{"formula": "alpha-aluminum oxide", "case": "Cu_Al defect, charge 0, spin 1, about C3 symmetry, nucleus: Al with 6 O at 1.86 to 1.97 Å, 2.64 Å from the atom with the most spin", "xc": "DFT-HSE06", "quadrupole coupling eQVzz/h of ²⁷Al [MHz]": 2.42, "field-gradient asymmetry η": 0.00, "net spin on the atom (in its Voronoi cell) [electrons]": -0.004, "net s spin on the atom (in its PAW sphere) [electrons]": -0.001, "net p spin on the atom (in its PAW sphere) [electrons]": -0.002, "net d spin on the atom (in its PAW sphere) [electrons]": -0.001}
{"formula": "wurtzite AlN", "sg": "P63mc", "case": "interstitial N, charge 0, spin 1/2, about Cs symmetry, nucleus: Al with 4 N at 1.87 to 1.90 Å, 4.44 Å from the atom with the most spin, mean of 2 alike", "xc": "DFT-HSE06", "quadrupole coupling eQVzz/h of ²⁷Al [MHz]": 2.38, "field-gradient asymmetry η": 0.44, "net spin on the atom (in its Voronoi cell) [electrons]": 0.002, "net p spin on the atom (in its PAW sphere) [electrons]": 0.001}